DFT results

Compound; Space group; Theory; Result
AuCsSb; Cmce, #64; r2SCAN meta-GGA; "ρ_calc 6.38 g/cc; formation energy with respect to competing phases -34 meV atom⁻¹; crystal binding energy relative to isolated atoms 2.78 eV per atom"
Fe4LaO12Si3; R-3, #148; r2SCAN+U; "ρ_calc 5.63 g/cc; formation energy with respect to competing phases 169 meV atom⁻¹"